crystal, case, method, remark, result
amorphous InGaZnO4 generated with a cooling rate of 3 K/ps, "Ga atom (bonded to 5 O; 3.49 Å from the defect) at an O vacancy holding one H (charge -1; as H on metal; the missing O was bonded to 3 In; nearest metals In at 1.9 Å, In at 1.9 Å, In at 2.0 Å, Zn at 2.9 Å and Ga at 3.5 Å)", HSE06 on r2SCAN geometries, "such values missed their lab check; a learned potential made the glass; metals trap two of the electrons, and in HSE06 such forms are almost never as stable as charge +1; includes a lasting rearrangement of the glass", nuclear quadrupole coupling constant C_Q of ⁷¹Ga -22.0 MHz
amorphous form of Ga2O3, "Ga atom (bonded to 5 O at 1.87 to 2.06 Å), quenched sample no. 3, free of defects", r²SCAN, such values missed their lab check; a learned potential made the glass, nuclear quadrupole coupling constant C_Q of ⁷¹Ga 10.7 MHz; EFG asymmetry parameter η 0.84
amorphous 2:1:1 indium-gallium-zinc oxide, "Ga atom (bonded to 4 O at 1.82 to 1.92 Å), quenched sample no. 2, free of defects", LAK on r2SCAN geometries, "such values missed their lab check; a learned potential made the glass; the sign means little, as η is near 1", nuclear quadrupole coupling constant C_Q of ⁷¹Ga 19.8 MHz